| Crystal | Case | Functional | Remark | Initial-state indium 1s core-electron binding energy minus its mean value in the film without defects [eV] | In 1s binding energy shift in the initial-state approximation, relative to the same atom without the defect [eV] |
|---|---|---|---|---|---|
| amorphous InGaZnO4 (a-InGaZnO4) | In atom (bonded to 6 O; 3.53 Å from the defect) at an O vacancy holding one H (charge -1; as H on metal; the missing O was bonded to 3 In and 1 Ga; nearest metals In at 1.6 Å, In at 1.8 Å, In at 2.2 Å, Zn at 3.5 Å and Ga at 3.6 Å) | DFT (r2SCAN) | not checked against measurements; a learned potential made the glass; metals trap two of the electrons, and in HSE06 such forms are almost never as stable as charge +1; without the cell's charged background, about 0.2 eV higher per unit of positive charge; with the core hole its sign may differ | -0.11 | 0.07 |